Computed values

Ta5W4Cu [P4/mmm] by PET-OMAD-S (machine-learned potential) -> volume 16 Å³ per atom
MgAg2SiTe4 [I-42m], (100) surface, 12.6 Å film by DFT (PBEsol) -> calculated smallest direct gap 0.707 eV
NaLi3NpO5 [Cm] by DFT (PBEsol) (remark: doubtful) -> mean electron effective mass 3.50 electron masses
Pd6Au4MgAl [Amm2] by r2SCAN meta-GGA -> formation energy -0.4 eV per atom